Computed values

- KMo$_{2}$O$_{2}$Cl$_{7}$ (space group #15), S-for-Cl substitution (SCl) (site 4 of 4), sublattice concentration 1/14: HSE06 substitution energy 1.59 eV
- ZnMoO$_{4}$ (space group #13), Sb-for-Mo substitution (SbMo), sublattice concentration 1/4: PBEsol substitution energy 4.29 eV
- Zr$_{3}$Ni$_{4}$Si$_{4}$ (space group #71), Hf-for-Zr substitution (HfZr) (12-fold site), sublattice concentration 1/9: HSE06 substitution energy 0.12 eV
- C15 NbCr$_{2}$, Pb-for-Nb substitution (PbNb), sublattice concentration 1/8: r2SCAN substitution energy 1.48 eV
- Sr$_{2}$NiCuSb$_{2}$ (space group #187), Fe-for-Ni substitution (FeNi), sublattice concentration 1/4: PBEsol (remark: doubtful) substitution energy 1.17 eV
- Co$_{2}$AlSi$_{2}$ (space group #164), Sn-for-Al substitution (SnAl), sublattice concentration 1/9: WC (remark: doubtful: it includes the strain energy of another functional's geometry) substitution energy 2.19 eV
- ordered In$_{0.75}$Ga$_{0.25}$Bi (space group #215), Ge-for-Ga substitution (GeGa), sublattice concentration 1/4: PBEsol substitution energy 0.26 eV
- SrP2 (space group P21/c), Te substituting for P (site 2 of 3), 1 in 24: r²SCAN+D3(BJ) substitution energy 0.86 eV
- Sc4TiAl3 (space group P4/mmm), Lu substituting for Sc, 1 in 16: r2SCAN substitution energy 0.19 eV
- ordered Mg$_{0.2}$Cd$_{0.2}$Hg$_{0.6}$Te (space group #8), As-for-Te substitution (AsTe) (next to 3 Cd and 1 Hg), sublattice concentration 1/15: PBEsol substitution energy 1.17 eV
- ordered Ga$_{0.25}$Al$_{0.75}$As$_{0.75}$Sb$_{0.25}$ (space group #38), Be-for-Al substitution (BeAl) (next to 2 As and 2 Sb), sublattice concentration 1/12: HSE06 (remark: doubtful: it includes the strain energy of another functional's geometry) substitution energy 1.12 eV
- Sr$_{2}$CuO$_{3}$ (space group #71), Si-for-Cu substitution (SiCu), sublattice concentration 1/5: PET-MAD-S 1.6 (machine-learned potential) substitution energy -2.90 eV
- Ti$_{2}$VAu (space group #131), Mn-for-Ti substitution (Mn$_{Ti}$), sublattice concentration 1/16: r²SCAN+rVV10 (remark: doubtful: it includes the strain energy of another functional's geometry) substitution energy 0.11 eV
- Ag$_{2}$HgSnSe$_{2}$Te$_{2}$ (space group #42), Bi-for-Hg substitution (BiHg), sublattice concentration 1/4: PBEsol substitution energy 0.44 eV
- MoMnFeGa (space group #216), Sn-for-Ga substitution (SnGa), sublattice concentration 1/8: rMS-RPBEl (remark: doubtful: it includes the strain energy of another functional's geometry) substitution energy 1.08 eV
- Co$_{3}$GaC (space group #221), Al-for-Ga substitution (AlGa), sublattice concentration 1/7: PET-MAD-S 1.6 (machine-learned potential) substitution energy -0.69 eV
- Ag3PS4 (space group Pmn21), Sb substituting for P, 1 in 4: HSE06 (remark: doubtful: it includes the strain energy of another functional's geometry) substitution energy 0.81 eV
- β-BiNbO$_{4}$, Sb-for-Bi substitution (SbBi) (6-fold site), sublattice concentration 1/4: PBEsol substitution energy 0.18 eV
- LaScSe$_{4}$Tl$_{2}$ (space group #10), Hf$_{Sc}$, 1 in every 4 substituted: PET-OMAD-S (machine-learned potential) substitution energy 0.96 eV
- chalcopyrite AgAlTe$_{2}$, P-for-Al substitution (PAl), sublattice concentration 1/8: r²SCAN+rVV10 substitution energy 2.95 eV
- In$_{7}$P$_{6}$As (space group #44), Ge-for-In substitution (GeIn) (site 3 of 4), sublattice concentration 1/14: HSE06 (remark: doubtful) substitution energy 1.54 eV
- SnGe$_{4}$Si (space group #1), Pb-for-Sn substitution (PbSn) (next to 2 Ge and 2 Si), sublattice concentration 1/4: LDA (remark: doubtful: it includes the strain energy of another functional's geometry) substitution energy 0.71 eV
- ZrFe$_{4}$Au (space group #216), Mn-for-Fe substitution (MnFe), sublattice concentration 1/16: r2SCAN substitution energy 0.22 eV
- ordered YTe$_{0.5}$S$_{0.5}$ (space group #194), Se-for-S substitution (SeS), sublattice concentration 1/8: PBEsol substitution energy 0.63 eV